First-principles data

ωB97M-V/SMD//B3LYP-D4 predicts that the reaction in which the F⁻ anion, accompanied by the NH4⁺ cation, splits the Si–O bond of Si(OSiH3)(CH3)2–OSiH3 (a cluster model of a low-dielectric-constant organosilicate) in water (associative reaction path, 1 M etchant as a preformed complex, 3 added explicit waters) (remark: this method missed its lab check) has a complexation free energy at 25 °C (reactant complex minus separated reactants) of 36.2 kJ/mol, a Gibbs energy of activation Δ‡G for TS1 measured from the isolated reactants (formation of the Si-F bond, 25 °C) of 63.7 kJ/mol, a free energy of the adduct intermediate relative to the isolated reactants at 25 °C of 59.7 kJ/mol, a ΔG_TS2 relative to the free reactants (Si-O breaking, T = 25 °C) of 78.0 kJ/mol and a ΔGPC relative to isolated reactants (T = 25 °C) of 54.4 kJ/mol.

ωB97M-V/C-PCM//B3LYP-D4 gives HF-mediated Ga–As bond scission in the GaAs model cluster Ga(OH)2(H2O)-AsH2 in water (2 additional explicit water molecules, 1 M etchant, pathway in which the metal first binds the incoming group) (remark: this method missed its lab check; includes the metal's uptake of water; the metal may hold too few waters) a complexation free energy at 25 °C (reactant complex minus separated reactants) of -8.8 kJ/mol, a Gibbs energy of the first transition state relative to the separated reactants (Ga-F forms, Ga-O breaks and 2 H transfers, 25 °C) of 22.8 kJ/mol, a Gibbs free energy of the first intermediate (bond intact, new non-water ligand on the metal) relative to the separated reactants at 25 °C of -29.2 kJ/mol, a ΔG‡ of TS2 (3 H transfers) measured from the separated reactants at 25 °C of 60.0 kJ/mol, a Gibbs free energy of the second intermediate (bond intact, new non-water ligand on the metal) relative to the separated reactants at 25 °C of 6.0 kJ/mol and a ΔGPC relative to isolated reactants (T = 25 °C) of -3.1 kJ/mol.

ωB97M-V/C-PCM//B3LYP-D4 gives the aqueous cleavage of the Si-O bond of Si(OH)2F-OH by F⁻ (3 further explicit waters, etchant at 1 mol/L, associative path) (remark: this method missed its lab check) a complexation free energy at 25 °C (reactant complex minus separated reactants) of -5.0 kJ/mol, a free energy of the adduct intermediate relative to the isolated reactants at 25 °C of -2.2 kJ/mol and a ΔGPC relative to isolated reactants (T = 25 °C) of 12.2 kJ/mol.

r2SCAN-D4/SMD//B3LYP-D4 gives the aqueous cleavage of the In-O bond of [In(OH)3-OSi(OH)3]⁻ (a cluster model of a silicate of In) by HF with H3O⁺ (1 M pre-complexed etchant, +3 explicit H2O, new metal-ligand bond forms first) (remark: this method missed its lab check; includes the metal's uptake of water; the metal may hold too few waters; forms with a further bridge, which can be much lower, were left out) a complexation free energy at 25 °C (reactant complex minus separated reactants) of -105.4 kJ/mol and a Gibbs energy of activation Δ‡G for TS1 measured from the isolated reactants (formation of the In-F bond, 25 °C) of -77.8 kJ/mol.

ωB97M-V/SMD//B3LYP-D4 predicts that the aqueous cleavage of the Si-O bond of SiF3-OSi(OH)3 (a cluster model of SiO2) by H2O2 (keeping its O-O bond) (3 further explicit waters, etchant at 1 mol/L, associative path) (remark: this method missed its lab check) has a complexation free energy at 25 °C (reactant complex minus separated reactants) of 15.4 kJ/mol, a Gibbs free energy difference ΔG at 25 °C of transition state 1 (Si-O formation accompanied by H transfer) with respect to the sum of the isolated reactants of 26.1 kJ/mol, a Gibbs free energy at 25 °C of adduct intermediate Int1 referenced to the infinitely separated reactants of 25.1 kJ/mol, a relative free energy of TS2 at 25 °C (Si-O bond formation, separated reactants taken as zero) of 55.6 kJ/mol, a free energy of intermediate 2 (an adduct) with respect to the isolated reactants at 25 °C of 41.9 kJ/mol and a Gibbs energy ΔG of transition state 3 (hydrogen transfer step) with respect to infinitely separated reactants at 25 °C of 48.8 kJ/mol.

ωB97M-V/SMD//B3LYP-D4 predicts that the aqueous oxidation of the Ge-H bond of GeH2(GeH3)-H (a cluster model of germanium) by peracetic acid with HF (3 further explicit waters, etchant at 1 mol/L, its parts already together, one-step oxidation) (remark: this method missed its lab check) has a complexation free energy at 25 °C (reactant complex minus separated reactants) of 25.0 kJ/mol and a ΔGPC relative to isolated reactants (T = 25 °C) of -360.8 kJ/mol.

LC-ωPBE-D3(BJ)/SMD//B3LYP-D4 gives the breaking of the Si-O bond in a cluster model of SiO2, SiF3-OSiH3, on reaction with HF2⁻ in the aqueous phase (1 M etchant, 6 more waters treated explicitly, associative channel) (remark: this method missed its lab check) a complexation free energy at 25 °C (reactant complex minus separated reactants) of 25.4 kJ/mol, a Gibbs free energy difference ΔG at 25 °C of transition state 1 (Si-F formation accompanied by H transfer) with respect to the sum of the isolated reactants of 31.8 kJ/mol, a Gibbs free energy at 25 °C of adduct intermediate Int1 referenced to the infinitely separated reactants of -23.0 kJ/mol, a Gibbs free energy ΔG at 25 °C of the second transition state, in which the Si–F bond forms and hydrogen is transferred, referenced to infinitely separated reactants of -2.8 kJ/mol, a free energy of intermediate 2 (an adduct) with respect to the isolated reactants at 25 °C of -33.7 kJ/mol and a Gibbs free energy of the third intermediate (adduct) relative to the separated reactants at 25 °C of -39.0 kJ/mol.

ωB97M-V/C-PCM//B3LYP-D4 gives the acetic acid attack in water that cleaves the In–P bond of an In(OH)2(H2O)-PH2 cluster used to model InP (3 additional explicit water molecules, 1 M etchant, pathway in which the metal first binds the incoming group) (remark: this method missed its lab check; includes the metal's uptake of water; the metal may hold too few waters) a complexation free energy at 25 °C (reactant complex minus separated reactants) of -28.6 kJ/mol, a Gibbs energy of activation Δ‡G for TS1 measured from the isolated reactants (formation of the In-O bond, 25 °C) of -17.0 kJ/mol, a Gibbs free energy of the first intermediate (bond intact, new non-water ligand on the metal) relative to the separated reactants at 25 °C of -44.0 kJ/mol, a relative free energy of TS2 at 25 °C (In-O bond formation, separated reactants taken as zero) of -48.6 kJ/mol, a Gibbs free energy of the second intermediate (bond intact, new non-water ligand on the metal) relative to the separated reactants at 25 °C of -57.5 kJ/mol and a Gibbs energy ΔG of transition state 3 (hydrogen transfer step) with respect to infinitely separated reactants at 25 °C of 38.2 kJ/mol.

ωB97M-V/C-PCM//B3LYP-D4 gives the aqueous cleavage of the Si-O bond of Si(CH2Cl)(CH3)2-OSiH3 (a cluster model of a silylated oxide or low-k film) by water (helped by H3PO4) (direct mechanism with no adduct intermediate, 3 additional explicit waters, etchant concentration 1 mol/L) (remark: this method missed its lab check) a complexation free energy at 25 °C (reactant complex minus separated reactants) of 30.0 kJ/mol, an activation free energy with respect to the isolated reactants at 25 °C (Si–O scission with new Si–O bond formation and 4 H transfers) of 118.5 kJ/mol and a ΔGPC relative to isolated reactants (T = 25 °C) of 39.8 kJ/mol.

PBE0-D3(BJ)/SMD//B3LYP-D4 gives the aqueous cleavage of the Si-Si bond of Si(OH)F-Si on an edge of a ten-atom silicon cage capped with H, as on a (100) face (a cluster model of silicon), by OH⁻ with N(CH3)4⁺ (associative reaction path, 1 M etchant as a preformed complex, 3 added explicit waters) (remark: this method missed its lab check) a complexation free energy at 25 °C (reactant complex minus separated reactants) of -36.5 kJ/mol, a G(TS1) − ΣG(isolated reactants) at 25 °C (Si–O bond formation and 2 H transfers) of 24.8 kJ/mol, a Gibbs free energy at 25 °C of adduct intermediate Int1 referenced to the infinitely separated reactants of -19.9 kJ/mol, a ΔG(TS2, Si–Si cleavage) vs. separated reactants at 25 °C of -24.5 kJ/mol, a free energy of intermediate 2, with the bond cleaved and a new group on the centre, relative to the isolated reactants at 25 °C of -47.1 kJ/mol and a Gibbs energy ΔG of transition state 3 (hydrogen transfer step) with respect to infinitely separated reactants at 25 °C of -35.4 kJ/mol.

ωB97M-V/C-PCM//B3LYP-D4 gives the cleavage of the Si–N bond of the silicon nitride cluster model Si(OH)3-NHSiH3 by HF in aqueous solution (1 M etchant, 4 more waters treated explicitly, associative channel) (remark: this method missed its lab check) a complexation free energy at 25 °C (reactant complex minus separated reactants) of 20.3 kJ/mol, a Gibbs energy of activation Δ‡G for TS1 measured from the isolated reactants (formation of the Si-F bond, 25 °C) of 53.4 kJ/mol, a free energy of the adduct intermediate relative to the isolated reactants at 25 °C of -7.5 kJ/mol, a ΔG_TS2 relative to the free reactants (Si-N breaking, T = 25 °C) of 1.2 kJ/mol and a ΔGPC relative to isolated reactants (T = 25 °C) of -35.5 kJ/mol.

r2SCAN-D4/SMD//B3LYP-D4 gives acidic Cd–S hydrolysis (cluster: Cd(OH)(H2O)2-SH, model for: CdS, etchant: aq. H3O⁺) (reactants plus 3 explicit H2O, etchant conc. 1 M, hydrolysis route) (remark: this method missed its lab check; includes the metal's uptake of water; the metal may hold too few waters) a complexation free energy at 25 °C (reactant complex minus separated reactants) of -48.6 kJ/mol, a Gibbs energy of the transition state relative to the separated reactants (2 Cd-O bonds form and Cd-S breaks, 25 °C) of 3.6 kJ/mol and a ΔGPC relative to isolated reactants (T = 25 °C) of -9.3 kJ/mol.